First-principles data

rev-vdW-DF2 gives Hf(NH₂)Br₃* → Hf(NH₂)Br₂* + Br* on Hf/N-terminated HfN(100) (remark: this method missed its lab check) a reaction barrier measured from the adsorbed reactant of 0.94 eV.

HSE06 gives Y on Al's site next to Zn on Al's site in wurtzite AlN (P63mc) (in its lowest form at each charge) (remark: its two charges lie on unlike sites or axes; not checked against measurements) a defect level E(+1/0) − Ev, hydrostatic strain with ΔV/V₀ = -1.5% of 0.180 eV, a defect level E(+1/0) − Ev, hydrostatic strain with ΔV/V₀ = +1.5% of 0.206 eV, a CTL (+1/0) referenced to the valence band edge, -2% in-plane biaxial strain on (001) of 0.388 eV, an ε(+1/0) − E_VBM for the lowest-energy orientation under [100] uniaxial stress at -1% strain of 0.265 eV and an ε(+1/0) − E_VBM for the lowest-energy orientation under [100] uniaxial stress at +1% strain of 0.177 eV.

r2SCAN predicts that a near-interfacial As vacancy in the HfO₂/GaAs(001) heterostructure (Ga-terminated substrate) (1.8 Å into the GaAs from interface 1, the upper cation-terminated (001) face of GaAs against HfO₂, site bonded to 4 Ga) (remark: one site in one model; shallow levels aren't counted; the defect moves or rebonds away from this site) has a stable charge state at the VBM of GaAs of 1 e and a q(EF = E_CBM), GaAs of -3 e.

HSE06 on r2SCAN geometries predicts that a Ga atom (bonded to 4 O; to 5 O without the defect; 2.19 Å from the defect) at an O vacancy (charge 0; the missing O was bonded to 1 In and 2 Ga; nearest metals Ga at 1.6 Å, In at 1.7 Å, Ga at 2.2 Å, Zn at 2.9 Å and In at 3.1 Å) in amorphous indium gallium zinc oxide with an atomic ratio of In:Ga:Zn = 2:3:1 (remark: such values missed their lab check; a learned potential made the glass) has a ⁷¹Ga NMR quadrupolar coupling parameter C_Q of 27.1 MHz.

rev-vdW-DF2 with HSE06 band edges predicts that Cd_Ga in GaSb (μi = μi(pure element) for every species) (remark: an unsure finite-size correction; not checked against measurements) has a formation energy (EF = Eg/2) of 0.56 eV and a stable charge state q at midgap EF of -1 e.

RPBE on r2SCAN geometries gives Sb_Pd in Pd₂Si (P6̄2m, no. 189) (most stable of the symmetry-inequivalent sites, chemical-potential limits from the pure elements or the onset of spontaneous vacancies, other compounds neglected) (remark: not checked against measurements) a dissolution energy of Sb from bulk Sb (Pd-rich) of 1.73 eV and a dissolution energy of Sb from bulk Sb (Si-rich) of 0.74 eV.

HSE06 on r2SCAN+rVV10 geometries predicts that P42/nmc-phase HfO₂ containing Y on 12.5% of cation sites and compensating vacancies on 3.12% of O sites, with the dopants grouped on neighbouring sites (Hf₂₈Y₄O₆₂ periodic cell, no epitaxial constraint, relaxed lattice) (remark: not checked against measurements) has a highest occupied electronic level measured from that of the polar Pca2_1 structure, with energies lined up at the anions of 0.03 eV and a ΔE_CBM vs polar Pca21 phase (anion alignment) of 0.39 eV.

r2SCAN ΔSCF on r2SCAN+rVV10 geometries predicts that a surface O atom (bonded to 2 Zr, and to Al of the adsorbate; 0.2 Å below the adsorbate-free surface's top heavy atom) beside the adsorbed product of the step O-H* + AlMe2Cl → O-AlMeCl* + CH4 on hydroxylated (001) face of monoclinic-phase ZrO₂ bearing 7.5 bridging OH groups per square nanometer (adsorbate coverage of 0.93 per nm²) (remark: its lab check passed, but had no case like this; the product may have lower forms) has a BE(O 1s) relative to E_vac of the surface prior to adsorption (single-line experimental calibration) of 535.46 eV, an O 1s relative binding energy (substrate line set to zero) of 0.44 eV, an O 1s core-level shift excluding final-state screening, relative to the same line of the substrate of 0.00 eV and a final-state contribution to the O 1s core-level shift relative to the substrate peak of 0.44 eV.

r2SCAN ΔSCF predicts that an O atom (bonded to 1 Si at 1.64 Å and 2 Hf at 2.08 to 2.20 Å; bonded to the added Si; 4.3 Å into the amorphous HfO2 from the electrode's outer plane) at Si on Hf's site (3.0 Å into the amorphous HfO2 from the electrode's outer plane) in a stack of amorphous HfO2 between TaN(001) electrodes with 4.8 more O per nm² (remark: atoms' shifts narrowly missed their lab check; one small model of the interface; the stack has a lower, rebuilt form; includes a wider rearrangement of the stack; the shift's zero is unsure by a few tenths of an eV) has an O 1s binding energy minus its average over sites 3 to 5.5 Å from the metal in amorphous HfO₂ without the defect of 0.78 eV.

r2SCAN gives tin interfacial diffusion at the coincidence-lattice interface of Cu(111) against Al-terminated Al₂O₃(0001) in its α phase (coincidence-site match of 13:4 surface cells, θ = 13.9°, Al₂O₃ strain -4.2%, -4.2%) (remark: this method missed its lab check; an idealized interface; metastable, as the host can rebuild around the defect; may depend on the cell's width; the cell's two interfaces act on each other across the thin layer) an Em of the Sn interstitial/interstitialcy along [1̄01] of 1.71 eV and an Em of the Sn interstitial/interstitialcy along [12̄1] of 1.71 eV.

TASK predicts that interstitial H near the interface of HfO2 on Ge(001) (0.1 Å into the Ge from interface 2, the lower (001) face of Ge against HfO2, bonded to 1 O at charge +1, bonded to 1 O at charge -1) (remark: one site in one model; a metastable level in HSE06; includes a wider rearrangement of the stack; the H stays a proton, with its electrons on the stack's own atoms; the same calculation in HSE06 missed its lab check) has a thermodynamic charge-state transition energy (0/-1) from the top of the germanium valence band of 0.44 eV.

harmonic transition-state theory on RPBE//rev-vdW-DF2 gives the splitting of surface-bound HCOOH into surface-bound COOH and H on the rhodium (211) surface already carrying 1.7 cyclopentadienyl ligands per square nanometer (cell cross-section 1.78 nm^2) (remark: the barrier may be too high, as the path starts above the reactants' lowest state; the layer rearranges into a higher form than its reference, and a lower one may exist; the search may have missed a lower arrangement of the layer; any barrier to entering the layer is left out; the saddle is mainly another motion than the bond's breaking) a log₁₀ of the reaction probability per gas-surface collision at 300 °C, without blocking by the layer of -9.2.

ωB97M-V/SMD//B3LYP-D4 predicts that the second transition state in the aqueous cleavage of the Si-C bond of SiF3-CH=CH2 (a cluster model of a low-k film, as made or after a plasma) by OH⁻ (3 further explicit waters, etchant at 1 mol/L, associative path; at this point: Si-O forms) has a bond order (Wiberg) of the Si–C linkage to the departing fragment of 0.72, a net atomic charge of the silicon centre from intrinsic atomic orbitals of 1.88 e, a net atomic charge of the leaving C from IAO population analysis of -0.58 e and a bond order (Wiberg) of the nascent Si–O bond of 0.07.

B3LYP-D4/C-PCM with 12 explicit outer waters gives aqueous [TeO(C2HO4)2(OH)3]⁻ (octahedral, singlet, ligand bound by 2 carboxyl O, protonated at carboxyl O ×2; ligand, in any protonation state: oxalate) a Te–O(ligand carboxyl) bond distance (mean) of 2.141 Å, an average Te–O distance to the oxo ligands of 1.861 Å, an average tellurium–hydroxide bond distance of 1.948 Å, a total number of HBs donated to the outer solvating waters of 2 and a H-bond count with outer waters (solute as acceptor) of 7.

HSE06 on r2SCAN geometries predicts that a Ga atom (bonded to 4 O at 1.81 to 1.87 Å) (the higher in coupling of 2 such) in amorphous In-Ga-Zn oxide (In:Ga:Zn = 1:4:1) (defect-free, quenched sample 5) (remark: such values missed their lab check; a learned potential made the glass) has a ⁷¹Ga NMR quadrupolar coupling parameter C_Q of 11.8 MHz.

RPBE//rev-vdW-DF2 predicts that SiHCl₂* → SiCl₂* + H* on Si-terminated HfSi(210) (b < c < a) (remark: not checked against measurements) has a surface reaction energy ΔE, each adsorbate in its own cell of 0.31 eV.

r2SCAN+rVV10//rev-vdW-DF2 predicts that RuF₄ adsorbed on C-precovered (7.4 nm⁻²) Al-terminated RuAl(100) (cell cross-section 1.07 nm^2) (remark: the same calculation in rev-vdW-DF2 missed its lab check on clean surfaces; the surface itself rearranges; the layer rearranges into a lower form than its reference; the search may have missed a lower arrangement of the layer) has a ΔE_ads (negative for stable adsorption) of -8.27 eV and an adsorption energy penalty vs. the clean surface (positive = weaker binding) of 0.23 eV.

r2SCAN+rVV10 with HSE06 band edges predicts that vanadium substituting for antimony in stibnite Sb₂S₃ (Pnma, no. 62) (substitutional on Wyckoff letter c (multiplicity 4), sulfur coordination number 5, mean neighbour distance 2.70 Å) (remark: less sure for a partly filled d or f shell; a charge may not be stable; this method missed its lab check) has a charge-state transition level (4-/3-) referenced to the VBM of 1.79 eV and a charge-state transition level (4-/3-) under the CBM of 0.04 eV.

ωB97M-V/SMD//B3LYP-D4 gives the aqueous cleavage of the Mo-O bond of MoO2(OH)-OMoO2OH (a cluster model of MoO3) by H2PO4⁻ (3 further explicit waters, etchant at 1 mol/L, a path on which the metal first binds the new group) (remark: this method missed its lab check; includes the metal's uptake of water; the metal may hold too few waters; forms with a further bridge, which can be much lower, were left out) a G_rel of the product complex (25 °C, reference: infinitely separated reactants) of -30.3 kJ/mol.

rev-vdW-DF2//r2SCAN+rVV10 gives the reaction PH2C(CH3)3(g) → PH2* + C(CH3)3* (dissociative adsorption) at the two atoms of one dimer (bare Si and bare Si) on Si(001)-(2×1):H surface, apart from the reacting sites (periodic surface cell, 2.36 nm²) (remark: not checked against measurements) an E_ads before reaction (negative = bound) of -1.48 eV and a reaction energy ΔE, separated reactants → product of -2.56 eV.

LC-ωPBE-D3(BJ)/SMD//B3LYP-D4 gives the aqueous cleavage of the Si-Si bond of Si(OH)-Si at a corner of a ten-atom cage cut from silicon and capped with H, as on a (111) face (a cluster model of silicon) by F⁻ with NH4⁺ (3 further explicit waters, etchant at 1 mol/L, its parts already together, associative path) (remark: this method missed its lab check; no saddle was found, so a constrained structure stands in for it) a Gibbs energy change from the separated reactants to transition state 2 (Si–Si bond scission) at 25 °C of 82.9 kJ/mol.

HSE06 predicts that a defect pair of vanadium substituting for silicon and a carbon self-interstitial in 4H-SiC (P6₃mc, no. 186) (4H polytype, charge +2, spin 1/2, on the quasi-cubic site of Si, about Cs symmetry, nucleus: C with 2 C at 1.44 to 1.46 Å and 1 V at 1.78 Å, part of the defect, 1.78 Å from the atom with the most spin) has a carbon-13 contact hyperfine coupling of 20.1 MHz, a ¹³C anisotropic hyperfine parameter b (A∥ = a + 2b) of 18.7 MHz, an atomic spin population (Voronoi partitioning) of 0.192 electrons, an atomic s spin population ρs (PAW sphere) of 0.006 electrons and a spin-up minus spin-down p occupation in the atom's PAW sphere of 0.097 electrons.

r2SCAN gives a nearest-neighbor S_O–Hᵢ pair in alpha-quartz SiO₂ (net spin moment: 1 μB for charge 0, 0 μB for charge -1, metastable defect configuration for charge -1) (remark: one charge is never the lowest (negative U); the carrier moves to other atoms on the way, and a lower barrier may exist; one vibration describes it poorly; such barriers missed their lab check, and real ones can be far lower) a classical activation energy for hole capture at charge -1, from the CC diagram of 1.44 eV and a Marcus barrier height for hole trapping at the defect with charge -1 of 0.24 eV.

binary-encounter-Bethe (BEB) theory on G0W0 levels//ωB97X-D3(BJ) predicts that gaseous 2-C4F6 (name: hexafluoro-2-butyne) (remark: not checked against measurements) has an electron-impact total ionization cross section (TICS) at 200 eV of 11.6 Å², an electron-impact total ionization cross section (TICS) at 500 eV of 7.67 Å² and an electron-impact total ionization cross section (TICS) at 1000 eV of 4.88 Å².